Calculated properties

[r2SCAN+rVV10] methyl-terminated OSG (SiCOH) with Me/Si = 1.0 (Si22C22O33H66 cell), reaction Si-CH3 + H2O → Si-OH + CH4 of one molecule with one Si-CH3 bond, at one 1.84 Å bond picked as typical, with the attacked Si bonded to 3 O and 1 C, and the leaving C to 3 H and 1 Si at angles of 111°, 111° and 111° to the bond (remark: the glass is a bond-switching model): theoretical band gap Eg at Γ of the pristine host (no molecule present) = 5.89 eV, theoretical cell bandgap at the Γ point with the molecule adjacent, prior to reaction = 5.83 eV, theoretical zone-center band gap of the transition-state supercell = 5.31 eV, theoretical zone-center band gap of the reacted supercell = 5.82 eV
[DD-RSH-CAM] HfZrO4 (No. 4), copper substituting for hafnium, an ordered alloy (remark: less sure for a partly filled d or f shell; this method missed its lab check): (+/2-) thermodynamic transition level above the valence band edge = 1.84 eV, (+/2-) thermodynamic transition level below the conduction band edge = 4.90 eV, (2-/3-) thermodynamic transition level above the valence band edge = 5.41 eV, (2-/3-) thermodynamic transition level below the conduction band edge = 1.33 eV
[r2SCAN+rVV10//rev-vdW-DF2] CH3CH2CH on Pt(111) (remark: the same calculation in rev-vdW-DF2 missed its lab check): formation energy (reference species: CH4(g), H2(g)) = 1.71 eV
[rev-vdW-DF2 on r2SCAN+rVV10 geometries] borophosphosilicate glass with three B and two P to 14 Si (modelled as Si28B6P4O75), one HCl molecule, at one cell's bottleneck, in a ring of 8 Si, 2 B, 1 P and 11 O atoms, centred 1.31 Å from the nearest atom of the undisturbed glass, closest contact H to O 2.19 Å (remark: not checked against measurements; the glass is a bond-switching model; for the intact gas, which may also react with the glass): energy barrier for permeation from the gas phase to the highest saddle point on the most favourable path through the glass = 1.36 eV, migration energy Em (deepest site to the peak of the lowest-barrier path across the glass) = 1.72 eV
[PW6B95-D3(BJ)//ωB97X-D3(BJ)] gas-phase abstraction Ir(MeCp)(cod) + OH → Ir(cyclo[CH2CH2CHCHCH2CHCHCH])(MeCp) + H2O, cod: 1,5-cyclooctadiene (remark: the same calculation in ωB97M-V missed its lab check on transition metals' reaction enthalpies): enthalpy change from reactants to products at 298 K = -111.3 kJ/mol
[GGA-PBEsol] Ru, complex of an indium substitutional and a vacancy, in the lowest form on its migration path (remark: a rival form or path lies close; this method missed its lab check): V_rel = 1.4 Å³
[r²SCAN] amorphous In-Ga oxide (In:Ga = 1:2), O atom (bonded to 2 In and 2 Ga; 2.22 Å from the defect) at an O vacancy (charge +2; the missing O was bonded to 2 In and 1 Ga; nearest metals Ga at 2.1 Å, In at 2.4 Å, In at 2.7 Å, Ga at 3.0 Å and Ga at 3.4 Å) (remark: not checked against measurements; a learned potential made the glass; without the cell's charged background, about 0.2 eV higher per unit of positive charge; with the core hole its sign may differ): O 1s BE shift (initial state only) vs. mean O BE of the defect-free film = 0.68 eV, O 1s binding energy shift without final-state effects, relative to the same atom in the absence of the defect = 0.81 eV
[optB88-vdW//rev-vdW-DF2] c-[C(CH2CH3)(O)CCCHCHCH]* → CH3CH2C(O)CCCHCHCH* on Mo(321) (remark: the same calculation in rev-vdW-DF2 missed its lab check): activation energy from the adsorbed reactant = 0.41 eV
[r2SCAN+rVV10] bare Cu(111), bis(ethylcyclopentadienyl)ruthenium adsorbed on a full inhibitor layer of CF3COOH (bound by CF3COOH → C2O2F3* + ½ H2; 6.1 per nm²), 1.48 nm² cell (remark: not checked against measurements; the adsorbed precursor is ionized, so this holds only at about one per cell): molecular ΔE_ads (negative for binding) = -0.92 eV
[HSE] diffusion of the As interstitial or interstitialcy along the Σ5 (001) twist grain boundary in diamond-cubic Si, charge 0 (remark: not checked against measurements): [310] migration barrier = 2.04 eV, [-130] migration barrier = 2.17 eV, lowest-direction migration energy relative to bulk = 1.86 eV, migration barrier in the easiest direction minus the bulk's, plus the segregation energy = -0.26 eV
[r2SCAN + dilute-defect thermodynamics] CuAl (No. 12), 0.2 at.% excess Al, cell with β = 125° (remark: this method missed its lab check on diffusion in compounds): effective activation energy of Al vacancy diffusion along the c axis at 300 °C (formation + migration) = 2.24 eV, effective activation energy of Cu vacancy diffusion along the c axis at 300 °C (formation + migration) = 1.62 eV, effective activation energy of Al interstitial diffusion along the c axis at 300 °C (formation + migration) = 1.91 eV, effective activation energy of Cu interstitial diffusion along the c axis at 300 °C (formation + migration) = 2.36 eV
[DLPNO-CCSD(T)/CBS//B3LYP-D4 plus ωB97M-V/SMD solvation] In–P bond cleavage in In(OH)2(H2O)-PH2 (a cluster model of InP) by HBr in aqueous solution, 3 further explicit waters, etchant at 1 mol/L, its parts already together, a path on which the metal first binds the new group (remark: this method missed its lab check; the change with temperature is unreliable; a lower path may exist; the metal has fewer neighbors than in many solids, so may react far more easily than its film; the metal may hold too few waters; ωB97M-V's barriers on metals are below measured ones): log10 of the Eyring rate constant per bond (s⁻¹) at 80 °C and 1 M preassociated etchant = -5.5